DFT results

Calculations on gaseous PtMe2(PMe3)⁻ (doublet, anion of: dimethyl(trimethylphosphine)platinum) with ωB97X-D3(BJ) yield a minimum center–ligand bond length r(Pt–C) of 2.113 Å, a max. central atom-ligand distance d(Pt-C) of 2.143 Å, a Pt–P interatomic distance of 2.192 Å, a ∠C–Pt–C of 91 °, a smallest C–Pt–P valence angle of 93 ° and a largest carbon–platinum–phosphorus bond angle of 176 °.